[r²SCAN + Boltzmann transport] Pt5AgSi in P4/mmm, No. 123 (remark: this method missed its lab check): phonon-limited electrical resistivity along a at 295 K = 12.5 μΩ·cm, c-axis phonon-limited resistivity at 295 K = 14.9 μΩ·cm, phonon-limited electrical resistivity at 295 K, averaged over directions = 13.2 μΩ·cm
[ωB97M-V//ωB97X-D3(BJ)] the gas-phase ion-pair formation e⁻ + CHBrI → CHBr⁺ + I⁻ + e⁻ (remark: not checked against measurements): 0 K thermochemical threshold energy = 8.36 eV